Computed values

formula & symmetry & functional & result \\
\hline
MnRu2Sb & Fm-3m & PBEsol+DMFT & computed band-gap energy 0.00 eV \\
monoclinic C4H10F4PbS2 & P2_1/c & r2SCAN+rVV10+SOC & ΔEf -0.66 eV/atom \\